Q: What does r2SCAN+rVV10 give for W3LiTe3 (P6_3/m)?
A: The mean atomic volume is 23.6 A^3/atom.